DFT results

Compound & Space group & Case & Functional & Result \\
\hline
LaCoH6 & R-3m & -1.5% biaxial strain in the (0001) plane, other dimensions held & PET-OMat-S (machine-learned potential) & energy relative to the unstrained cell 2.197 meV/atom; mean in-plane stress, positive in tension -2.828 GPa \\
TaPdS2 & R-3m & - & SOGGA & formation energy -0.8 eV/atom \\